Calculated properties

CaPd₂SeO₆ (P2₁/c, No. 14)
functional: DFT-r2SCAN
formation energy: -1.26 eV/atom

Mg₁₀Mn₂V₃O₁₅ (Cm, No. 8)
functional: r2SCAN+U
formation energy: -2.71 eV/atom

BiSc₃O₆ (R3̄, No. 148)
functional: r2SCAN+rVV10
formation energy: -3.20 eV/atom

NaPd₂Pb (Fm3̄m, No. 225)
functional: r2SCAN+rVV10
formation energy: -0.25 eV/atom